Ti3S4 (C2/m): theory against experiment

Density. Measurements give 3.798 g/cm³ (monoclinic superstructure of NiAs type, powder, pycnometry). Calculations give 3.75 g/cm³ with DFT (r2SCAN).